DFT results

Task: estimate the r²SCAN result for an O atom (of a hydroxyl; neighbours In at 2.16 Å (which has 6 O), In at 2.27 Å (6 O), In at 2.32 Å (6 O); H at 0.991 Å; 0.99 Å from the defect) at interstitial H (charge -1; as a hydroxyl; nearest metals In at 2.5 Å, In at 2.7 Å, In at 2.7 Å, In at 2.7 Å and In at 2.8 Å) in amorphous In-Ga oxide (In:Ga = 2:1) (remark: not checked against measurements; a learned potential made the glass; metals trap two of the electrons, and in HSE06 such forms are almost never as stable as charge +1; includes a lasting rearrangement of the glass; without the cell's charged background, about 0.2 eV higher per unit of positive charge; with the core hole its sign may differ).
Answer: O 1s XPS binding energy shift (initial-state approximation) referenced to the mean of all O sites in the defect-free film 0.77 eV and defect-induced initial-state shift in the O 1s binding energy of the same atom 1.48 eV

Q: What does r²SCAN give for an O atom (bonded to 1 In and 3 Zn; 2.98 Å from the defect) at an O vacancy holding two H (charge +2; as one H on metal and a hydroxyl; the missing O was bonded to 1 Ga and 2 Zn; nearest metals Ga at 1.9 Å, Zn at 2.0 Å, Zn at 2.5 Å, Ga at 3.3 Å and Zn at 3.4 Å) in amorphous In-Ga-Zn-O (In:Ga:Zn = 1:1:2) (remark: not checked against measurements; a learned potential made the glass; without the cell's charged background, about 0.2 eV higher per unit of positive charge; with the core hole its sign may differ)?
A: The O 1s XPS binding energy shift (initial-state approximation) referenced to the mean of all O sites in the defect-free film is 0.64 eV and the defect-induced initial-state shift in the O 1s binding energy of the same atom is 0.72 eV.

Task: estimate the r²SCAN result for an O atom (bonded to 2 In, 1 Ga and 1 Zn; 3.01 Å from the defect) at an O vacancy (charge +2; the missing O was bonded to 4 In; nearest metals In at 2.2 Å, In at 2.4 Å, In at 2.5 Å, In at 2.7 Å and In at 3.6 Å) in amorphous In-Ga-Zn oxide (In:Ga:Zn = 4:1:1) (remark: not checked against measurements; a learned potential made the glass; without the cell's charged background, about 0.2 eV higher per unit of positive charge; with the core hole its sign may differ).
Answer: O 1s XPS binding energy shift (initial-state approximation) referenced to the mean of all O sites in the defect-free film 0.18 eV and defect-induced initial-state shift in the O 1s binding energy of the same atom 0.22 eV

Task: estimate the r²SCAN result for an O atom (bonded to 3 Ga; 3.34 Å from the defect) at interstitial H (charge -1; as a hydroxyl; nearest metals Ga at 2.3 Å, Ga at 2.3 Å, Ga at 2.4 Å, Ga at 2.5 Å and Ga at 2.9 Å) in amorphous Ga2O3 (remark: not checked against measurements; a learned potential made the glass; metals trap two of the electrons; includes a lasting rearrangement of the glass; without the cell's charged background, about 0.2 eV higher per unit of positive charge; with the core hole its sign may differ).
Answer: O 1s XPS binding energy shift (initial-state approximation) referenced to the mean of all O sites in the defect-free film 0.16 eV and defect-induced initial-state shift in the O 1s binding energy of the same atom -0.13 eV